DFT results

1. Lu2Mn3Fe (R-3m): DFT-r2SCAN (remark: doubtful) enthalpy of formation 0.04 eV per atom
2. AlGaInSb3 (Imm2, orthorhombic): PET-OMAD-S+D3(BJ) (machine-learned potential) enthalpy of formation -0.02 eV per atom
3. Mg3Ba3SbAs2H3 (R3, rhombohedral): TM enthalpy of formation -0.86 eV per atom
4. PdSnTe4 (C2/m): rVV10 enthalpy of formation -0.18 eV per atom
5. Be2Hg2STe3 (Pmm2): DFT-PBEsol enthalpy of formation -0.24 eV per atom
6. CaYZn (I4mm): rMS-RPBEl enthalpy of formation -0.16 eV per atom
7. AlCuNiTi (F-43m, cubic): vdW-DF-C09 enthalpy of formation -0.50 eV per atom
8. AlIn4AuSe8 (P-42m, tetragonal): PET-OMAD-S (machine-learned potential) enthalpy of formation -0.48 eV per atom
9. Ni2CoCr (P4/mmm, tetragonal): MS-PBEl enthalpy of formation 0.06 eV per atom
10. SnAuAs (P3m1, trigonal): DFT-HSE06 enthalpy of formation 0.03 eV per atom
11. AlCuPdIr (F-43m, cubic): LAK (remark: doubtful: it includes the strain energy of another functional's geometry) enthalpy of formation -0.49 eV per atom
12. AlGaCaTe4 (P4/nbm, tetragonal): DFT-r2SCAN enthalpy of formation -0.87 eV per atom